First-principles data

rev-vdW-DF2 gives TaI₅(ads) → TaI₄(ads) + I(ads) on Al₃Ta(110) (Al termination, Al precoverage 17.2 nm⁻²) (1.4 nm² cell) a r(Ta···I) of the scissile bond in the transition structure of 3.77 Å, a ν_imag of the transition state (magnitude, slab frozen) of 19 1/cm, a q_Bader(ads) at the TS of -1.95 e and a ZPE(TS) − ZPE(reactant state) of 0.00 eV.